Computed values

With HSE06 on r2SCAN geometries, we obtain for the recoil ejection of F from the surface of Si(100)-(2×1), with one H on each dimer atom, then modified (added HF: 0.8 per nm²) (kick along the outward normal to the F atom, which has 1 F-Si bond to the surface and is outermost, 1.18 nm² cell at 0 K) (remark: the same calculation in r2SCAN missed its lab check on differences between elements' cohesive energies) an unrelaxed binding energy of F (cost of removal as a neutral atom, all atoms fixed) of 5.86 eV.
With HSE06 on r2SCAN geometries, we obtain for an H atom (no metal; nearest O at 2.08 and 2.45 Å; H at 0.760 Å) at an O vacancy holding two H (charge +1; as H2; the missing O was bonded to 1 In and 2 Ga; nearest metals Ga at 1.8 Å, In at 2.1 Å, Ga at 3.0 Å, Ga at 3.0 Å and Ga at 3.2 Å) in amorphous indium gallium oxide with an atomic In:Ga ratio of 1:1 (remark: a learned potential made the glass; it may ionize in a larger cell; this form is never the stable one in HSE06) a s-like net spin within the atom's PAW radius of 0.018 electrons.
Calculations on an O atom (bonded to 4 In; 3.74 Å from the defect) at an O vacancy holding one H (charge -1; as H on metal; the missing O was bonded to 1 In, 1 Ga and 2 Zn; nearest metals In at 1.4 Å, In at 2.1 Å, In at 2.1 Å, Zn at 3.0 Å and Ga at 3.4 Å) in a-InGaZnO (In:Ga:Zn = 4:2:3) with r²SCAN (remark: such values missed their lab check; a learned potential made the glass; metals trap two of the electrons, and in HSE06 such forms are almost never as stable as charge +1) yield a ¹⁷O QCC (C_Q) of -1.78 MHz and an asymmetry parameter η of the electric field gradient tensor of 0.85.
With HSE06 on r2SCAN geometries, we obtain for a Zn atom (bonded to 5 O; 3.83 Å from the defect) at an O vacancy holding two H (charge 0; as two H on metals; the missing O was bonded to 3 In and 1 Zn; nearest metals Zn at 1.9 Å, In at 2.2 Å, In at 2.2 Å, In at 2.3 Å and Ga at 3.1 Å) in amorphous InGaZnO4 (cooled at 3 K/ps) (remark: such values missed their lab check; a learned potential made the glass) a C_Q(⁶⁷Zn) of -24.3 MHz.